{"compound": "vanadium(IV) telluride (VTe₂)", "system": "nanosheet", "method": "DFT-LDA", "magnetic moment per atom [μB/atom]": 0.29}
{"compound": "nickelous bromide (NiBr₂)", "system": "nanosheet, 2L, θ = 180°, Br aligned over a deeper Br atom", "method": "DFT (PBE)", "magnetic moment per atom [μB/atom]": 0.67}